zirconium-doped InAs (F-43m) with a dopant concentration of 5.6×10²⁰ atoms/cm³ (3.12% of the indium replaced), periodic array of neutral dopants, at the undoped r2SCAN+rVV10 lattice, site symmetry 222, no spin-orbit coupling; TASK on r2SCAN geometries (remark: not checked against measurements; another form is close in energy, and other methods may prefer it; dopant states pin the Fermi level, so the carrier count is an estimate); mean energy of the third-lowest majority-spin Zr d level in the conduction band above the valence band edge 2.64 eV; bottom of the third-lowest majority-spin Zr d level in the conduction band (above the valence band edge) 2.53 eV; top of the third-lowest majority-spin Zr d level in the conduction band (above the valence band edge) 2.86 eV; filling of the third-lowest conduction-band Zr d level (majority spin) 0.0 %; share on Zr of the third-lowest majority-spin Zr d level in the conduction band 32 %